Within RPBE on rescaled PBEsol geometries, the step along [1-11] on the (110) surface of W (wolfram) (Im-3m, cubic) (unreconstructed, monatomic height) (remark: not checked against measurements; not resolved from the numerical error) is found to have an inverse-square step repulsion constant A (A/w² contribution to the step energy per length at separation w) of 45 meV Å.